DFT results

formula & theory & remark & adatom–O bond length (shortest) at the lowest-barrier diffusion transition state [Å] & adatom height at the transition state of the easiest hop, relative to the clean surface's outermost atom [Å] & Bader partial charge at the lowest-barrier hop's transition state [e] & absolute value of the Hirshfeld-projected spin moment on the adatom, easiest-hop TS [μ_B] \\
\hline
isolated Co adatom on Cu(111) covered with 0.25 ML of O & r2SCAN+rVV10 & the added element's arrangement is assumed & 1.78 & 0.80 & 1.10 & 2.46 \\